First-principles data

r2SCAN meta-GGA predicts that CoHf4P (#124) has a partial DOS of Hf 5d states at EF per eV and Hf atom of 0.94, a partial DOS of Co 3d states at EF per eV and Co atom of 0.67 and a partial DOS of P 3p states at EF per eV and P atom of 0.13.